First-principles data

an As dangling bond (backed by one Al, one Ga and one In) with added SH near the interface of Al2O3 on As-terminated In0.5Ga0.5As(001) (in In0.5Ga0.5As, 0.8 Å from the lower As-terminated In0.5Ga0.5As(001)/Al2O3 interface (no. 2)) was studied in r²SCAN (remark: one site in one model; the carrier is trapped on other atoms nearby; the site was built around H, so may be tight; a lower structure may be missing; the passivant also bonds to other atoms; includes a wider rearrangement of the stack; a nearby site is lower; a lower state of another sort isn't counted; not checked against measurements), where its binding energy (positive if bound) relative to a free SH radical (charge 0 before and after) equals 2.16 eV. a Ga dangling bond (backed by three N) with added SH near the interface of Al2SiO5 on GaN(0001) (at a depth of 0.8 Å in GaN, measured from interface 1 between its Ga face (0001) and Al2SiO5) was studied in HISS (remark: one site in one model; the site was built around H, so may be tight; a lower structure may be missing; the passivant also bonds to other atoms; includes a wider rearrangement of the stack; its depth differs with its charge; not checked against measurements), where its binding energy (positive if bound) relative to a free SH radical (Fermi level at the VBM of GaN) equals 2.31 eV and its binding energy (positive if bound) relative to a free SH radical (Fermi level at mid-gap of GaN) equals 0.29 eV. Within r²SCAN, a Si dangling bond (backed by three O) with added SH near the interface of SiO2 on Si0.5Ge0.5(001) strained to Si (3.2 Å into the a-SiO2 from interface 2) (remark: one site in one model; the site was built around H, so may be tight; a lower structure may be missing; its depth differs with its charge; not checked against measurements) is found to have a binding energy (positive if bound) relative to a free SH radical (charge 0 before and after) of 4.06 eV, a binding energy (positive if bound) relative to a free SH radical (Fermi level at the VBM of Si0.5Ge0.5) of 4.06 eV, a binding energy (positive if bound) relative to a free SH radical (Fermi level at mid-gap of Si0.5Ge0.5) of 4.06 eV and a binding energy (positive if bound) relative to a free SH radical (Fermi level at the CBM of Si0.5Ge0.5) of 4.06 eV. a C dangling bond (backed by three C, a C on a Si site of the top layer) with added SH near the interface of SiO2 on the polar faces of 4H-SiC (model 4) (4H-SiC(0001) Si-face/SiO2, interface no. 1, 1.1 Å on the semiconductor side) was studied in HSE (remark: one site in one model; the site was built around H, so may be tight; a lower structure may be missing; its depth differs with its charge; not checked against measurements), where its binding energy (positive if bound) relative to a free SH radical (charge +1 before and after) equals 0.14 eV, its binding energy (positive if bound) relative to a free SH radical (charge 0 before and after) equals 1.74 eV, its binding energy (positive if bound) relative to a free SH radical (Fermi level at the VBM of 4H-SiC) equals 0.26 eV, its binding energy (positive if bound) relative to a free SH radical (Fermi level at mid-gap of 4H-SiC) equals 1.74 eV and its binding energy (positive if bound) relative to a free SH radical (Fermi level at the CBM of 4H-SiC) equals 1.74 eV.